Task: estimate the r²SCAN + T-matrix and Boltzmann transport result for a N_{Te} center in ZnTe (F-43m) (net charge -1 per defect, number density 1 x 10^20/cm^3, scattering by free charge carriers excluded) (remark: this method missed its lab check on dopants that give free carriers; the defect's scattering is probably a little low).
Answer: loss of lattice thermal conductivity (LTC) at 300 K 31 % and defect-induced thermal resistivity at 300 K 25 m K/kW

Q: What does HSE06 (partly with r²SCAN force constants) + T-matrix and Boltzmann transport give for Pt on Al's site in wurtzite AlN (P63mc) (charge +1, 2 unpaired electrons, no free-carrier scattering, 1e20 defects/cm³, averaged over directions) (remark: the same calculation in r2SCAN missed its lab check on dopants that give free carriers; the defect's scattering is probably a little low; leaves out scattering by the defect's spin or reorientation)?
A: The loss of lattice thermal conductivity (LTC) at 300 K is 69 % and the defect-induced thermal resistivity at 300 K is 6.7 m K/kW.

Q: What does r²SCAN + T-matrix and Boltzmann transport give for an Al_{i} center in rutile GeO2 (P4_2/mnm) (charge state +3, free-carrier scattering neglected, defect concentration 1 × 10²⁰ cm⁻³, directionally averaged) (remark: this method missed its lab check on dopants that give free carriers; the defect's scattering is probably a little low)?
A: The loss of lattice thermal conductivity (LTC) at 300 K is 42 % and the defect-induced thermal resistivity at 300 K is 13 m K/kW.

Task: estimate the r²SCAN + T-matrix and Boltzmann transport result for a Se_{Si} center in Si-I (1 × 10²⁰ neutral defects per cubic centimeter) (remark: this method missed its lab check; rough, as its electronic state depends on the k-points; sensitive to a small gap between the defect's levels).
Answer: loss of lattice thermal conductivity (LTC) at 300 K 59 % and defect-induced thermal resistivity at 300 K 8.9 m K/kW

Q: What does HSE06 (partly with r²SCAN force constants) + T-matrix and Boltzmann transport give for interstitial B in wurtzite ZnO (P63mc) (charge +3, no free-carrier scattering, 1e20 defects/cm³, averaged over directions) (remark: the same calculation in r2SCAN missed its lab check on dopants that give free carriers; the defect's scattering is probably a little low; rough, as an atom is too loosely held to be harmonic)?
A: The loss of lattice thermal conductivity (LTC) at 300 K is 67 % and the defect-induced thermal resistivity at 300 K is 37 m K/kW.

Q: What does PBEsol (partly with r²SCAN force constants) + T-matrix and Boltzmann transport give for a Zn_{i} center in zinc-blende AlSb (1 × 10²⁰ neutral defects per cubic centimeter) (remark: the same calculation in r2SCAN missed its lab check)?
A: The loss of lattice thermal conductivity (LTC) at 300 K is 49 % and the defect-induced thermal resistivity at 300 K is 24 m K/kW.

Q: What does PBEsol (partly with r²SCAN force constants) + T-matrix and Boltzmann transport give for a Na_{i} center in β-Si3N4 (P6_3/m) (charge state +1, free-carrier scattering neglected, defect concentration 1 × 10²⁰ cm⁻³, directionally averaged) (remark: the same calculation in r2SCAN missed its lab check on dopants that give free carriers; the defect's scattering is probably a little low; this method makes the pure crystal's conductivity far too high; a defect's relative effect may be much too large; rough, as an atom is too loosely held to be harmonic)?
A: The loss of lattice thermal conductivity (LTC) at 300 K is 25 %.

Q: What does r²SCAN + T-matrix and Boltzmann transport give for W on C's site in 4H-SiC (P63mc) (4H polytype, hexagonal (h) C site, charge +2, W relaxed off the site, like an interstitial beside a vacancy, no free-carrier scattering, 1e20 defects/cm³, averaged over directions) (remark: this method missed its lab check on dopants that give free carriers; the defect's scattering is probably a little low)?
A: The loss of lattice thermal conductivity (LTC) at 300 K is 80 % and the defect-induced thermal resistivity at 300 K is 9.5 m K/kW.

Task: estimate the HSE06 (partly with r²SCAN force constants) + T-matrix and Boltzmann transport result for a Ni_{In} center in cubic In2O3 (site In (S6), q = -1, 2 unpaired electrons, free-carrier scattering off, N_def = 1×10²⁰/cm³) (remark: the same calculation in r2SCAN missed its lab check on dopants that give free carriers; the defect's scattering is probably a little low; leaves out scattering by the defect's spin or reorientation).
Answer: loss of lattice thermal conductivity (LTC) at 300 K 3.3 % and defect-induced thermal resistivity at 300 K 2.7 m K/kW